We ran r²SCAN on V(Hf)× in hafnium tantalum niobium carbide HfTa2NbC4 (space group Pmm2, #25) (periodic cell with 32 atoms) and found that its density of states within about 0.4 eV of the Fermi energy is 0.264 states/eV per atom.
We ran r²SCAN on Au(Pt) (site 4 of 5) in RuPt12Pd3 intermetallic (space group P4/mmm, #123) (1 in every 24 substituted) and found that its density of states within about 0.4 eV of the Fermi energy is 1.409 states/eV per atom.
When Hf4S3Se3Te2 (space group P1, #1) is calculated with v2-sregTM, the density of states within about 0.4 eV of the Fermi energy is 0.166 states/eV per atom.
When the vanadium gallium carbide V8GaC4 (space group P-1, #2) is calculated with mBEEF, the density of states within about 0.4 eV of the Fermi energy is 0.647 states/eV per atom.
We ran SG4 on the lanthanum antimonide La3Sb (space group Pm-3m, #221) and found that its density of states within about 0.4 eV of the Fermi energy is 1.188 states/eV per atom.
We ran r2SCAN+D3(BJ)-ATM+SOC on S(Se) (next to 3 Mg and 3 Sc) in magnesium scandium selenide MgScSe2 (space group P-3m1, #164) (1 in every 18 substituted) and found that its density of states within about 0.4 eV of the Fermi energy is 0.338 states/eV per atom.
When a neutral Mg vacancy in CaMg2Rh (space group Cmcm) (32-atom cell) is calculated with HSE06, the density of states within about 0.4 eV of the Fermi energy is 0.393 states/eV per atom.
When C(i)× in Ag2In intermetallic (space group Pnma, #62) (periodic cell with 24 atoms) is calculated with r2SCAN+D3(BJ)-ATM, the density of states within about 0.4 eV of the Fermi energy is 0.260 states/eV per atom.
We ran PBEsol on Zn(i)× in Ag6ZnGa intermetallic (space group P4/mmm, #123) (periodic cell with 32 atoms) and found that its density of states within about 0.4 eV of the Fermi energy is 0.279 states/eV per atom.
We ran r2SCAN+D4 on AgGa3Al (space group P63mc) (remark: doubtful) and found that its density of states within about 0.4 eV of the Fermi energy is 0.303 states/eV per atom.
We ran r2SCAN+D3(BJ)-ATM on V(Zr)× (8-fold site) in Zr5Ge3O (space group P63/mcm, #193) (periodic cell with 36 atoms) and found that its density of states within about 0.4 eV of the Fermi energy is 0.468 states/eV per atom.
When IrRh6Zn intermetallic (space group P4/mmm, #123) is calculated with PBEsol+SOC, the density of states within about 0.4 eV of the Fermi energy is 1.062 states/eV per atom.
We ran HSE06 on the barium calcium tin antimonide BaCa3Sn2Sb4 (space group C2, #5) and found that its density of states within about 0.4 eV of the Fermi energy is 0.292 states/eV per atom.
We ran r²SCAN on V(Y)× (16-fold site) in yttrium iron silicide Y3Fe7Si2 (space group C2/m, #12) (periodic cell with 36 atoms) and found that its density of states within about 0.4 eV of the Fermi energy is 0.668 states/eV per atom, its spin polarisation near the Fermi level is -39.08 %, its total spin moment per cell is 42.45 Bohr magnetons and its maximum site-projected spin moment is 2.755 Bohr magnetons.
We ran HSE06 on a neutral Ga vacancy (10-fold site) in Mg7Ga4 (space group P-6m2) (33-atom cell) and found that its density of states within about 0.4 eV of the Fermi energy is 0.269 states/eV per atom.
When Si(Sb) (site 3 of 3) in In6AsSb5 (space group P-1, #2) (1 in every 10 substituted) is calculated with r2SCAN+SOC, the density of states within about 0.4 eV of the Fermi energy is 0.512 states/eV per atom.